First-principles data

LuPaIr<sub>2</sub> in P2<sub>1</sub>/c / PBEsol / magnetic moment per atom: 0.00 μ_B/atom
MoSBr in F-43m / r²SCAN+rVV10 / magnetic moment per atom: 0.00 μ_B/atom